With r²SCAN ΔSCF on HSE06 geometries, we obtain for an Al atom (bonded to 4 O at 1.77 to 1.90 Å and 1 F at 1.96 Å; bonded to the added F; 1.8 Å into the amorphous Al2O3 from the interface at the Ga face (0001) of Al0.25Ga0.75N) at a Ga dangling bond (backed by three N) with added F (charge 0; 0.2 Å into the Al0.25Ga0.75N from the interface at the Ga face (0001) of Al0.25Ga0.75N) in a stack of Al2O3 film on the Al0.25Ga0.75N(0001) substrate (remark: atoms' shifts narrowly missed their lab check; one small model of the interface; the glass has partly ordered; the frozen core made Al's shifts 12% off in test molecules; includes this model's interface dipole) a core-level Al 2p binding-energy shift (relative to the mean line inside the Al0.25Ga0.75N without the defect) of 1.22 eV.